crystal	space group	case	method	remark	result
TaVN₂	P6̄m2	biaxially strained by +2.4% in the (101̄0) plane, cell otherwise fixed	WC	-	computed band gap 0.0 eV
ScAlO₃	R32	-	DFT (LDA)	doubtful: it includes the strain energy of another functional's geometry	E_form -3.6 eV atom⁻¹
NaAlTe₂	I4/mcm	uniaxially strained by +3% along [100]	DFT (PBEsol)	-	effective mass of electrons 0.28 m₀
CrAlB₃	Cm	-	SevenNet-0 (machine-learned potential)	-	cell volume per atom 9 Å³/atom
La₂MnFeO₆	Fm3̄m	-	DFT (PBE)	-	density of states within about 0.2 eV of the Fermi energy 0.258 states/eV per atom; degree of spin polarisation around E_F -98.79 %; largest atomic spin magnetic moment 3.423 μ_B
Ag₃CuNi₂Sn₂	Pm	-	DFT (r2SCAN)	-	cell volume per atom 16 Å³/atom
Hf₂CuZnSi₄	P4̄m2	-	PET-OMAD-S (machine-learned potential)	without LO-TO splitting	highest phonon wavenumber at q = 0 (without LO–TO splitting) 366 cm⁻¹
InGa₂AlAs₄	P4̄m2	-	PBE+D3(BJ)	-	m_h* (harmonic average over directions) 0.068 m₀
TiRuIrAl	P4mm	+3% uniaxial strain along [001]	DFT (PBE)	without LO-TO splitting	highest phonon wavenumber at q = 0 (without LO–TO splitting) 381 cm⁻¹
In₄P₂AsSb	P4̄m2	ε_biax = +1.5% in the (001) plane	DFT (PBEsol)	-	cell volume per atom 29 Å³/atom
Sr2TiNbO6	P4/mmm	-	AM05	-	density of states within about 0.2 eV of the Fermi energy 0.187 states/eV per atom
HfSiC₂	P3m1	-	DFT (PBEsol)	doubtful	m_h* (harmonic average over directions) 1.297 m₀